First-principles data

MgIn6Ga [P4/mmm] by r2SCAN -> ΔE$_{f}$ 0.0 eV atom⁻¹
Sr$_{2}$YRh$_{9}$ [#166] by r2SCAN -> ΔE$_{f}$ -0.3 eV atom⁻¹
V$_{2}$MoRu [#123] by r2SCAN -> ΔE$_{f}$ -0.3 eV atom⁻¹
CaNi$_{2}$Si$_{2}$ [#129] by r2SCAN -> ΔE$_{f}$ -0.6 eV atom⁻¹
La$_{3}$GaSe$_{6}$ [#36] by r2SCAN+rVV10 -> ΔE$_{f}$ -1.9 eV atom⁻¹
SrCa$_{3}$Ru$_{2}$O$_{8}$ [#45] by r2SCAN -> ΔE$_{f}$ -2.4 eV atom⁻¹
V4CrMn [P4/mmm] by r2SCAN -> ΔE$_{f}$ -0.1 eV atom⁻¹
Th3Am2O9 [I-4m2] by r2SCAN -> ΔE$_{f}$ -3.8 eV atom⁻¹
NaLiCdF$_{4}$ [#74] by r2SCAN -> ΔE$_{f}$ -2.8 eV atom⁻¹
V$_{2}$Pt$_{9}$Ag [#123] by r2SCAN -> ΔE$_{f}$ -0.4 eV atom⁻¹
Mg$_{6}$NiCu [#38] by r2SCAN -> ΔE$_{f}$ 0.0 eV atom⁻¹
CrTi$_{2}$Se$_{6}$ [#12] by r2SCAN+rVV10 -> ΔE$_{f}$ -1.1 eV atom⁻¹
CeAu2Al2 [P4/nmm] by r2SCAN -> ΔE$_{f}$ -0.8 eV atom⁻¹
Sc$_{4}$RhAg$_{3}$ [#123] by r2SCAN -> ΔE$_{f}$ -0.5 eV atom⁻¹
La$_{2}$IrAu$_{3}$Ga$_{4}$ [#115] by r2SCAN -> ΔE$_{f}$ -0.7 eV atom⁻¹
Fr$_{2}$LiEuCl$_{6}$ [#225] by r2SCAN+rVV10 -> ΔE$_{f}$ -2.3 eV atom⁻¹
C$_{12}$H$_{20}$N$_{6}$O$_{8}$S$_{2}$Zn [#12] by r2SCAN+rVV10 -> ΔE$_{f}$ -0.3 eV atom⁻¹
Na$_{2}$MgSn$_{2}$S$_{6}$ [#12] by r2SCAN -> ΔE$_{f}$ -1.0 eV atom⁻¹
TiMnAu$_{4}$ [#123] by r2SCAN -> ΔE$_{f}$ -0.4 eV atom⁻¹
Rb$_{3}$CeNp$_{2}$S$_{6}$ [#12] by r2SCAN+rVV10 -> ΔE$_{f}$ -2.0 eV atom⁻¹
HgNiO [Cmmm] by r2SCAN -> ΔE$_{f}$ -0.5 eV atom⁻¹
IrTa(PO$_{4}$)$_{3}$ [#1] by r2SCAN -> ΔE$_{f}$ -2.2 eV atom⁻¹
RhAl$_{3}$ [#194] by r2SCAN -> ΔE$_{f}$ -0.7 eV atom⁻¹
La$_{4}$PdIn$_{12}$ [#229] by r2SCAN -> ΔE$_{f}$ -0.6 eV atom⁻¹